Simulation summary

## β-Ga₂O₃ (C2/m), Si-for-Ga substitution complexed with a Ti-for-Ga substitution, charge +1, spin 1/2, on the Ga site with 4 O at a mean 1.84 Å and the Ga site with 6 O at a mean 2.00 Å, about Cs symmetry, nucleus: Ga with 6 O at 1.93 to 2.08 Å, 3.07 Å from the atom with the most spin, mean of 2 alike
DD-PBE0 on HSE06 geometries results
remark: the isotropic part lacks core polarization
isotropic hyperfine parameter a(⁶⁹Ga): 118 MHz
anisotropic part (A∥ − a_iso)/2 of the ⁶⁹Ga hyperfine interaction: 1.39 MHz

## TaN (P-62m), B trapped at a vacancy of Ta, the lowest of the inequivalent Ta sites, B next to 2 N
r2SCAN results
smallest ħω of the three localized B modes in a rigid host lattice: 60 meV
B vibrational energy ħω (middle of three modes, frozen host lattice): 72 meV
highest of the three localised-mode energies of boron (frozen host): 87 meV

## wurtzite ZnO (P6₃mc), Re-for-Zn substitution, charge +2, spin 3/2, about Cs symmetry, nucleus: Zn with 4 O at 1.90 to 2.15 Å, 3.02 Å from the atom with the most spin
HSE06 results
⁶⁷Zn quadrupolar coupling constant CQ: 36.9 MHz
EFG asymmetry parameter η: 0.38
net unpaired spin inside the atomic Voronoi polyhedron: 0.009 electrons
s-projected spin magnetization within the atom's PAW sphere: 0.004 electrons
Np↑ − Np↓ in the atom's PAW sphere: 0.001 electrons
d-orbital spin population in the atom's PAW sphere: 0.003 electrons

## a single Ir adatom on bare ZrN(100)
r2SCAN+rVV10 results
remark: this method missed its lab check on metal adatoms; the program warned about an electronic state
Eb of the adatom relative to the free atom (negative = bound): -5.708 eV

## an O vacancy near the interface of orthorhombic HfO2(100) on amorphous Al2O3, 0.7 Å into the amorphous Al2O3 from interface 1, total charge +1, reaction: H in the O vacancy → the vacancy + H on a nearby anion
r2SCAN + harmonic transition-state theory results
remark: one path at one site in one model; an end point may not be fully relaxed; only H's modes are counted, with one too many at the saddle; no tunnelling; not checked against measurements
factor by which the forward reaction is faster with hydrogen than with deuterium at 125 °C: 0.5
factor by which the forward reaction is faster with hydrogen than with deuterium at 400 °C: 0.7

## wurtzite AlN with Ga on 16.7% of the cation sites and Gd on 16.7% of the cation sites, stress-free, one quasi-random Al32Ga8Gd8N48 cell, uniform polarization reversal through the layered hexagonal structure
PBEsol results
remark: the same calculation in r2SCAN+rVV10 missed its lab check; real films switch at far lower fields
intrinsic coercive field from the maximum slope of the switching path, forward: 28.7 MV/cm
intrinsic Ec from the steepest slope of the path (backward): 29.0 MV/cm

## GaAlAs₂ (space group P-4m2) with 12.5% of the Ga atoms replaced by Si (1.4×10²¹ cm⁻³), neutral dopants arranged periodically in an ordered alloy, fixed undoped r2SCAN cell, without spin-orbit interaction
TASK on r2SCAN geometries results
remark: the same calculation in HSE06 missed its lab check
optical effective mass along the c axis (undoped host, rigid bands, same electron concentration): 0.422 mₑ
optical effective mass for E ⊥ c (pure host, rigid bands, equal electron count): 0.364 mₑ

## NiAl (Pm-3m), Cr on Ni's site
RPBE on r2SCAN geometries results
Cr site moment, m(Cr): 2.62 μB

## C-type La₂O₃, Al-for-La substitution, Wyckoff 24d, CN = 6 (O), d_avg = 2.45 Å, μi = μi(elemental phase)
rev-vdW-DF2 with HSE06 band edges results
remark: not checked against measurements
midgap formation energy: 2.86 eV
thermodynamically stable charge state at EF = E_VBM + Eg/2: 0.00 e

## H/Si₀.₅Ge₀.₅(100)-(2×1) at a coverage of one H on each dimer atom, etch step (*Si)GeF3 + HF(g) → *SiH + GeF4(g) (HF breaking the last Ge-Si back bond; once the site has reacted with 2 HF), scission of the 2.39 Å bond at the Ge with starting bonds Ge-F 1.73, 1.75, 1.75 Å and Ge-Si 2.39 Å, in-plane cell area 1.22 nm²
HSE06-D3(BJ)//r2SCAN+rVV10 results
remark: r2SCAN+rVV10 missed its lab check on barriers; one random arrangement of the alloy
Ea (from the adsorbed state): 2.29 eV
barrier height relative to the separated reactants: 1.91 eV

## diamond cubic Si, substitutional N complexed with substitutional Pt, M_tot = 0 μ_B at q = +1, M_tot = 1 μ_B at q = 0
HSE06 results
remark: one charge is never the lowest (negative U); such barriers missed their lab check, and real ones can be far lower
electron capture barrier from Marcus theory (initial charge state +1): 0.47 eV
classical barrier for hole capture at charge state 0 (configuration-coordinate diagram): 0.39 eV
Marcus barrier for hole capture in charge state 0: 0.36 eV

## P21/c HfO₂ co-doped with 6.25% Gd on the cation sublattice and 3.12% F on the anion sublattice, fully relaxed, single Hf₃₀Gd₂O₆₂F₂ SQS
HSE06 on r2SCAN+rVV10 geometries results
remark: not checked against measurements; 4f levels left out
ΔE_HOMO relative to the polar Pca2_1 phase, aligned at the anions: 0.00 eV
CBO with respect to the polar Pca21 phase, aligned at the anions: -0.30 eV

## decomposition of Si₃H₈* to SiH₃SiH₂* + SiH₃* on t-MoSi₂(112) with Si termination and a precoverage of 6.5 Br/nm², cell cross-section 1.24 nm^2
harmonic transition-state theory on optB88-vdW//rev-vdW-DF2 results
remark: the same calculation in rev-vdW-DF2 missed its lab check on clean surfaces' barriers; the surface itself rearranges; the layer rearranges into a higher form than its reference, and a lower one may exist; the layer has a lower arrangement that the search missed; the barrier may be too high, as the path starts above the reactants' lowest state
log10 of the reverse rate constant in s⁻¹ at 300 °C, per site at unit coverages: -3.5

## monoclinic HfO₂ (P2₁/c), Zr-for-Hf substitution complexed with N at an interstitial site, charge +1, atom: N with 2 O at 1.46 to 1.51 Å, 1 Zr at 2.16 Å and 1 Hf at 2.45 Å, part of the defect
PBEsol ΔSCF on r2SCAN geometries results
remark: such values missed their lab check
ΔEB(N 1s) relative to N_O (q = -1): 5.34 eV

## As dangling bond (backed by three Ga) near the interface of HfO₂ on GaAs(110), 1.2 Å into the GaAs from interface 2, the lower (110) face of GaAs against HfO2, total charge 0, reaction: As• + NH3 → As-NH2 + H
LC-ωPBE results
remark: one path at one site in one model; the released atom ends up bonded, not free; not checked against measurements
initial-state energy relative to the isolated neutral dangling bond and gas-phase NH₃: -0.35 eV
transition-state energy relative to the isolated neutral dangling bond and gas-phase NH₃: 2.25 eV
relative energy of the final state (zero: separated neutral dangling bond and NH₃ gas molecule): 1.95 eV

## a Ga dangling bond (backed by three N) near the interface of SiO2 on the polar faces of Al0.25Ga0.75N, 0.6 Å into the Al0.25Ga0.75N from interface 1, the metal face, (0001), of Al0.25Ga0.75N against SiO2, total charge 0, reaction: among the atoms of Ga• + HF, a step that breaks F-H and forms Al-F and O-H
RPBE results
remark: one path at one site in one model; an end point may not be fully relaxed; the path dips below its end; not checked against measurements
energy of the final state relative to the initial state: -0.88 eV

## amorphous GaZnO_x (Ga/Zn = 1/1), O atom (neighbours Ga at 1.87 Å (which has 4 O), Zn at 1.90 Å (3 O), Zn at 1.97 Å (4 O), Zn at 2.15 Å (4 O); 2.75 Å from the defect) at an O vacancy (charge +2; the missing O was bonded to 4 Zn; nearest metals Zn at 2.3 Å, Zn at 2.5 Å, Zn at 2.7 Å, Zn at 2.7 Å and Ga at 3.3 Å)
r2SCAN with half a core hole results
remark: such values missed their lab check; a learned potential made the glass
O K-edge XANES onset shift (same atom, with defect minus without): -0.11 eV
centre-of-gravity shift of the O K-edge absorption spectrum with respect to the same atom in the defect-free cell: 0.05 eV

## tetragonal (P42/nmc) ZrO₂ with Al on 12.5% of the cation sites and charge-compensating vacancies on 3.12% of the O sites, the dopants clustered on neighbouring sites, relaxed lattice, Zr₂₈Al₄O₆₂ simulation cell
PBEsol results
remark: the same calculation in r2SCAN+rVV10 missed its lab check; the tetragonal cell is distorted, and is tetragonal only on average
mean static dielectric constant at fixed strain: 30.8
smallest principal value of εr^S (static): 21.6
middle principal static relative permittivity at fixed strain: 31.7
highest principal static k value at fixed strain: 39.0

## CH₃N(CH)CH adsorbed on the Pt(111) surface
RPBE//rev-vdW-DF2 results
remark: the same calculation in rev-vdW-DF2 missed its lab check
ΔE_form with CH₄, NH₃ and H₂ gases as the energy reference: 4.11 eV

## amorphous-phase Ru₅₄Al₃₆N₁₀, quenched from the liquid, stationary atoms
PBEsol + Kubo-Greenwood results
remark: the same calculation in r2SCAN missed its lab check on glasses; a learned potential made the glass
ρ0: 194 uOhm cm

## Pt₂Al₃ intermetallic (P3̄m1), free-standing 0.98 nm diameter [2-1-10] nanowire, periodic Al₁₂Pt₈ cell of 20 atoms, current parallel to the wire, at 300 K
PBEsol on rescaled r2SCAN geometries results
remark: not checked against measurements; partly reconstructed from the ideal cut
G_ball (ΔEF = -0.2 eV): 6.57 G₀
G_ball (ΔEF = -0.1 eV): 8.45 G₀
G_ball (ΔEF = +0.1 eV): 5.82 G₀
G_ball (ΔEF = +0.2 eV): 5.92 G₀

## diamond-cubic Ge (Fd-3m), Cd on Ge's site, at the measured lattice, charge -1, spin 1/2, about Cs symmetry, nucleus: Ge with 4 Ge at 2.44 to 2.46 Å, 6.25 Å from the atom with the most spin, mean of 2 alike
DD-PBE0 on HSE06 geometries results
remark: probably depends on the cell's size; sensitive to the k-mesh
net unpaired spin inside the atomic Voronoi polyhedron: 0.025 electrons

## amorphous La2Hf2O7, reaction Hf-O + HF → Hf-F + H-O of one molecule with one Hf-O bond, at one typical bond
r2SCAN on r2SCAN+rVV10 geometries results
remark: the same calculation in r2SCAN+rVV10 missed its lab check on reaction energies; a learned potential made the glass; the search is unsure in glasses with a metal; the attacked bond doesn't fully break
reaction energy relative to the gas-phase molecule and the pristine glass (negative = exothermic): -0.01 eV

## CdF₂ (111) surface, reaction Cd(acac)* + F* → Cd vacancy + CdF(acac)(g) at a top Cd atom (originally bonded to 7 F), 1.50 nm^2 surface supercell
rev-vdW-DF2//r2SCAN+rVV10 results
remark: not checked against measurements
etch product desorption energy: 3.37 eV

## Si_1 on clean InAs(110)
transition-state theory on HSE06//r2SCAN+rVV10 with r2SCAN+rVV10's prefactor results
remark: the same calculation in r2SCAN+rVV10 missed its lab check on barriers; the adatom is metastable, as it's lower once it enters or rearranges the surface
hopping rate per path in the easiest direction at 25 °C: 620 s⁻¹
hopping rate per path in the easiest direction at 100 °C: 63000 s⁻¹
hopping rate per path in the easiest direction at 250 °C: 1.2e+07 s⁻¹
hopping rate per path in the easiest direction at 400 °C: 2.3e+08 s⁻¹

## the gas-phase ligand exchange Ni(CH2CHCH2)2 + SiH3N(CH3)2 → Ni(CH2CHCH2)(N(CH3)2) + SiH3CH2CHCH2
PBE0-D3(BJ)//ωB97X-D3(BJ) (ωB97X-V for some structures) results
remark: not checked against measurements
298 K enthalpy of the transition structure for elementary step 2 of 2 on the singlet PES relative to infinitely separated reactants: 93.2 kJ mol⁻¹

## bare Mo(110) surface, band of the antisymmetric Mo-N stretch of N bonded to two C and two Mo (mixed with the skeletal bend at N bonded to two C and two Mo; one mode per cell) at the reacting site before the step NMe2* → MeN=CH2* + H* (earlier: NMe2 is adsorbed alone), supercell cross-section 1.1 nm²
r2SCAN+rVV10 results
d_avg of the bonds involved in the stretching mode: 2.202 angstrom
Cartesian force constant of the bonded pair projected onto the bond axis: 5.6 eV/Å²
contribution of the assigned motion to the band: 41 %

## alpha-Al2O3 (R-3c), Y on Al's site next to Y on Al's site, charge +1, spin 1/2, about C1 symmetry, nucleus: O with 2 Al at 1.87 to 1.95 Å and 2 Y at 2.13 to 2.24 Å, 2.23 Å from the atom with the most spin
DD-PBE0 on HSE06 geometries results
isotropic ¹⁷O hyperfine constant A_iso: -64.1 MHz
anisotropic part b of the ¹⁷O hyperfine interaction (A∥ = a_iso + 2b): -47.0 MHz
nuclear quadrupole coupling constant of ¹⁷O: -4.57 MHz
net unpaired spin inside the atomic Voronoi polyhedron: 0.276 electrons

## amorphous In-Ga-Zn-O (In:Ga:Zn = 2:3:1), O atom (bonded to 1 In and 2 Ga; to 2 In and 2 Ga without the defect; 2.95 Å from the defect) at an O vacancy (charge +2; the missing O was bonded to 1 In and 2 Ga; nearest metals Ga at 1.9 Å, In at 2.0 Å, Ga at 2.2 Å, In at 2.9 Å and Ga at 3.6 Å)
LAK on r2SCAN geometries results
remark: such values missed their lab check; a learned potential made the glass; includes a lasting rearrangement of the glass
oxygen-17 quadrupolar coupling C_Q: 4.12 MHz

## Ru (Fm3̄m), sheared along [112̄] on the (111) plane with hydrostatic pressure held at 8 GPa, remaining stresses relaxed, stress and strain referenced to the hydrostatically compressed crystal
r2SCAN results
remark: past the first instability in r2SCAN
minimum eigenvalue of the acoustic tensor at 10.5% shear strain: 137.8 GPa
minimum eigenvalue of the acoustic tensor at 14% shear strain: 106.8 GPa
minimum eigenvalue of the acoustic tensor at 21% shear strain: 6.6 GPa

## BCl₃ on TiN(111) covered by a full layer of F at the positions the next N atoms would take, not dissociated, surface concentration 1.08E14 cm-2
vdW-DF2 results
remark: not checked against measurements; an idealized termination
binding energy to the surface (negative if bound): -0.34 eV

## amorphous InZnO_x (In/Zn = 5/1), O atom (neighbours In at 2.15 Å (which has 5 O), In at 2.24 Å (6 O), In at 2.37 Å (4 O), In at 2.45 Å (6 O); 3.46 Å from the defect) at an O vacancy holding one H (charge -1; as H on metal; the missing O was bonded to 3 In; nearest metals In at 1.7 Å, In at 1.9 Å, In at 2.3 Å, Zn at 3.0 Å and In at 3.8 Å)
r2SCAN results
remark: not checked against measurements; a learned potential made the glass; it may ionize in a larger cell; metals trap two of the electrons, and in HSE06 such forms are almost never as stable as charge +1; without the cell's charged background, about 0.2 eV higher per unit of positive charge; with the core hole its sign may differ
initial-state ΔBE(O 1s) vs. the O mean in the defect-free film: 0.05 eV
initial-state oxygen 1s core-electron binding energy minus that of the same atom without the defect: -0.31 eV